Computed values

formula	space group	system	functional	remark	result	lab value
VBiBr6	-	atomically thin sheet, +3% uniaxial strain along a shortest lattice vector	DFT (r2SCAN)	-	computed electronic band gap 0.75 eV	-
RuNiGe2	P21/m	+1.2% biaxial strain in the (001) plane	rSCAN	-	average DOS within approximately ±0.2 eV of the Fermi level 0.356 states/eV per atom; ΔE vs. the undeformed cell 3.472 meV per atom; mean in-plane stress σ∥ (positive = tensile) 3.080 GPa	-
Al2ScN3	P3m1, trigonal	+2% biaxial strain in the (0001) plane	DFT-PBEsol	-	volume 12.1 Å3/atom	-
tetragonal WO3	P4/ncc	+3.6% biaxial strain in the (001) plane	DFT (r2SCAN)	doubtful	harmonic mean of the directional hole effective masses 1.649 m_0; ΔE vs. the undeformed cell 21.40 meV per atom	-
B20 CoSi	-	+2.4% biaxial strain in the (001) plane	MACE-MPA-0 (machine-learned potential)	-	ΔE vs. the undeformed cell 16.07 meV per atom; mean in-plane stress σ∥ (positive = tensile) 9.471 GPa	-
In3GaAsBi3	Pmm2, orthorhombic	-	PET-OMat-S (machine-learned potential)	-	volume 35.8 Å3/atom	-
ScGa2BN4	Cm, monoclinic	-	DFT-PBE	-	computed electronic band gap 2.17 eV	-
HfZrSi2O8	C222	-1% uniaxial strain along [100]	DFT-PBE	-	a 5.254 Å; b-axis length 9.933 Å; cell parameter along the c axis 5.327 Å; crystal density 5.423 g/cm3; average nearest-neighbor distance 1.843 Å; minimum distance from Zr to its nearest neighbors 2.011 Å	-
SnHfO4	Cmmm, orthorhombic	+2% uniaxial strain along [010], other dimensions held	rSCAN	-	computed minimum direct energy gap 2.908 eV	-
SnSbCl	P3m1	-	r2SCAN+D3(BJ)	-	volume 30.5 Å3/atom	-
InAl5P6	Cm	-	PET-OMAD-S (machine-learned potential)	-	shear modulus (VRH average) 38.61 GPa; polycrystalline Young's modulus (Hill) 99.71 GPa; Hill-averaged Poisson ratio 0.291; empirically estimated Vickers hardness 5.830 GPa; longitudinal sound velocity vl (polycrystalline) 6.792 km/s; transverse wave speed cT in a polycrystalline solid 3.687 km/s	-
In2Ga3Al3N8	Pm	-	DFT (r2SCAN)	-	volume 12.0 Å3/atom	-
Sn2O3	P21/c	-	MACE-MPA-0 (machine-learned potential)	-	E_f -1.59 eV per atom	-
MoW3S7Se	P3m1, trigonal	-	HSE06@PBE	-	computed electronic band gap 1.12 eV	-
Au5CuSn2	Pmm2	-	DFT-PBEsol	-	average DOS within approximately ±0.2 eV of the Fermi level 0.290 states/eV per atom	-
Sn3TiS8	R-3m, rhombohedral	-	DFT-PBE	-	E_f -0.56 eV per atom	-
TiZnLi2H8	P-1, triclinic	-3% uniaxial strain along [001]	DFT-PBEsol	-	a 5.295 Å; b-axis length 5.735 Å; cell parameter along the c axis 7.027 Å; crystal density 2.335 g/cm3; average nearest-neighbor distance 1.753 Å; minimum distance from H to its nearest neighbors 1.585 Å	-
YRbOSe	Pmm2, orthorhombic	-	DFT (r2SCAN)	-	volume 30.3 Å3/atom	-
Zr2Mo2C3Si	P63mc	-0.75% uniaxial strain along [1-100]	DFT (r2SCAN)	-	average lateral strain 0.216 %	-
Ti2SiGeN4O2	P1, triclinic	+0.5% biaxial strain in the (001) plane	DFT-PBE	-	computed minimum direct energy gap 2.555 eV	-
CdTe	-	-	DFT-PBEsol	-	crystal density 5.824 g/cm3; average nearest-neighbor distance 2.812 Å; a 6.493 Å; min. NN distance for Cd 2.812 Å	density 5.86 g/cm³ (cubic), a = 6.48 Å (zincblende, 300 K)
ordered PtGe0.25Si0.75	Cmc2_1, orthorhombic	-1% biaxial strain in the (001) plane	TPSS	-	average DOS within approximately ±0.4 eV of the Fermi level 0.251 states/eV per atom	-
Sn3Mg5Rb2	I4/mmm, tetragonal	-	DFT (LDA)	-	E_f -0.28 eV per atom	-
Si3Se2O4	C2, monoclinic	-	MACE-MPA-0 (machine-learned potential)	-	volume 18.2 Å3/atom	-